DFT results

InGaSSe, 2D sheet; HSE06@PBE (remark: doubtful); ionization potential: 6.38 eV